First-principles data

Calculations on the reaction O-H* + Ru(cymene)(chd) → O-Ru(cymene)(chd·H)* (Ru(cymene)(chd) = (1,3-cyclohexadiene)(p-cymene)ruthenium) at a full inhibitor layer of (dimethylamino)trimethylsilane (bound by SiMe3(NMe2) + H* → SiC3H9* + C2H7N; 2.8 per nm²) on a-SiO2 slab with 4.1 surface OH per nm² (1.45 nm² supercell) with r2SCAN+rVV10 (remark: not checked against measurements; a spectator ligand has slipped on or left its metal; one patch of a glass that a learned potential made; the slab has a lower form) yield a transition-state energy (relative to the separated reactants) of 2.34 eV, an activation barrier (from the adsorbed state) of 3.02 eV, a shift of the transition-state energy by the inhibitor (inhibited less uninhibited surface, each at its best site) of 2.97 eV and a reaction energy (from the separated reactants to the adsorbed products) of 1.38 eV.